| Crystal | Case | Method | Remark | Energy to split into adsorbed clusters of 3 and 2 atoms [eV] |
|---|---|---|---|---|
| supported W_5 cluster on bare m-WO3(001) | lowest total energy among the structures sampled, no cluster-surface reaction | rev-vdW-DF2 | the same calculation in r2SCAN+rVV10 missed its lab check; may include a change of the surface itself; includes a change of depth between the clusters; rests on an intact structure that is metastable against reacting with the surface | 0.90 |